Computed values

We ran DD-PBE0 on HSE06 geometries on Sb on La's site in hexagonal La2O3 in P-3m1 (charge -1, spin 1/2, about Cs symmetry, nucleus: O with 5 La at 2.43 to 2.82 Å, 2.8 Å from the atom with the most spin) (remark: this charge is never the stable one; the sign means little, as η is near 1) and found that its oxygen-17 quadrupole coupling constant (QCC) is 0.53 MHz.
We ran r2SCAN on HSE06 geometries on Ag on Si's site in α-quartz SiO2 in P3221 (charge +1, spin 1, about C1 symmetry, nucleus: O with 2 Si at 1.60 to 1.62 Å, 2.54 Å from the atom with the most spin) (remark: a lower, rearranged state exists; may be spin-contaminated) and found that its oxygen-17 quadrupole coupling constant (QCC) is -4.60 MHz and its net unpaired spin inside the atomic Voronoi polyhedron is 0.097 electrons.
We ran DD-PBE0 on HSE06 geometries on the Mg_Hf–Vac_O pair in ferroelectric orthorhombic HfO2 (charge -1, spin 1/2, on the O site with 3 Hf at a mean 2.10 Å, about C1 symmetry, nucleus: O with 2 Hf at 2.00 to 2.08 Å and 1 Mg at 2.12 Å, 3.18 Å from the atom with the most spin) (remark: the electron may be partly the host's own; the sign means little, as η is near 1) and found that its oxygen-17 quadrupole coupling constant (QCC) is 0.97 MHz.
When Ir_Ti in rutile TiO2 in P4_2/mnm (charge +2, spin 3/2, about D2h symmetry, nucleus: O with 3 Ti at 1.93 to 2.00 Å, 4.56 Å from the atom with the most spin, mean of 8 alike) is calculated with DFT-HSE06 (remark: the sign means little, as η is near 1), the oxygen-17 quadrupole coupling constant (QCC) is -1.46 MHz and the asymmetry parameter η is 0.99.
We ran r2SCAN on HSE06 geometries on Ga_Zr in monoclinic ZrO2 in P2_1/c (charge +2, spin 3/2, about C1 symmetry, nucleus: O with 2 Zr at 2.05 to 2.11 Å and 1 O at 2.30 Å, 3.07 Å from the atom with the most spin) (remark: a lower, rearranged state exists) and found that its oxygen-17 quadrupole coupling constant (QCC) is -10.2 MHz and its net unpaired spin inside the atomic Voronoi polyhedron is 0.593 electrons.
We ran r2SCAN on HSE06 geometries on the N_O–Zn_In pair in cubic In2O3 (charge +1, spin 1/2, on the In site with 6 O at a mean 2.19 Å, about C1 symmetry, nucleus: O with 1 Zn at 2.02 Å and 3 In at 2.13 to 2.24 Å, 3.16 Å from the atom with the most spin) and found that its oxygen-17 quadrupole coupling constant (QCC) is -1.97 MHz and its net unpaired spin inside the atomic Voronoi polyhedron is 0.024 electrons.
When Au_Ga in monoclinic Ga2O3 (charge -1, spin 1/2, on the Ga site with 6 O at a mean 2.00 Å, about C1 symmetry, nucleus: O with 3 Ga at 1.85 to 2.05 Å and 1 Au at 2.25 Å, 2.25 Å from the atom with the most spin) is calculated with r2SCAN on HSE06 geometries, the oxygen-17 quadrupole coupling constant (QCC) is -2.47 MHz and the net unpaired spin inside the atomic Voronoi polyhedron is 0.097 electrons.
When Tc_Al in α-Al2O3 (charge +2, spin 1, about C1 symmetry, nucleus: O with 1 Tc at 1.87 Å and 3 Al at 1.91 to 2.11 Å, 1.87 Å from the atom with the most spin) is calculated with DFT-HSE06 (remark: the sign means little, as η is near 1), the oxygen-17 quadrupole coupling constant (QCC) is 3.18 MHz and the asymmetry parameter η is 0.96.
When F on O's site next to Ti on Hf's site in HfZrO4 in Pc (polar orthorhombic phase, Hf and Zr in alternate (001) planes, charge -1, spin 1, on the O site with 2 Hf and 1 Zr at a mean 2.11 Å, about C1 symmetry, nucleus: O with 1 Hf at 2.10 Å, 2 Zr at 2.13 to 2.18 Å and 1 Ti at 2.20 Å, 2.2 Å from the atom with the most spin) is calculated with DFT-HSE06 (remark: the sign means little, as η is near 1), the oxygen-17 quadrupole coupling constant (QCC) is 1.01 MHz and the asymmetry parameter η is 0.93.
When the N_O–P_Si pair in ZrSiO4 in I4_1/amd (charge -1, spin 1/2, about C1 symmetry, nucleus: O with 1 P at 1.55 Å and 2 Zr at 2.25 to 2.27 Å, 2.27 Å from the atom with the most spin) is calculated with r2SCAN on HSE06 geometries (remark: this charge is never the stable one), the oxygen-17 quadrupole coupling constant (QCC) is -5.02 MHz and the net unpaired spin inside the atomic Voronoi polyhedron is 0.029 electrons.
When the Zr_Y–H_i pair in cubic Y2O3 (charge -1, spin 1/2, on the Y site with 6 O at a mean 2.28 Å, about C1 symmetry, nucleus: O with 1 Zr at 2.15 Å and 3 Y at 2.26 to 2.36 Å, 2.15 Å from the atom with the most spin) is calculated with r2SCAN on HSE06 geometries, the oxygen-17 quadrupole coupling constant (QCC) is -0.81 MHz and the net unpaired spin inside the atomic Voronoi polyhedron is 0.058 electrons.
We ran r2SCAN on HSE06 geometries on the Na_Mg–Vac_Mg pair in MgO (charge 0, spin 3/2, about Cs symmetry, nucleus: O with 5 Mg at 2.13 to 2.22 Å, 2.9 Å from the atom with the most spin) and found that its oxygen-17 quadrupole coupling constant (QCC) is -10.6 MHz and its net unpaired spin inside the atomic Voronoi polyhedron is 0.595 electrons.